Simulation summary

crystal; space group; method; minimum optical phonon frequency ω_min at the Γ point (imaginary modes negative) [cm-1]
TaZn3; No. 194; PET-MAD-S 1.6 (machine-learned potential); 51.16
HfNAt; No. 59; PET-MAD-S 1.6+D3(BJ) (machine-learned potential); 30.64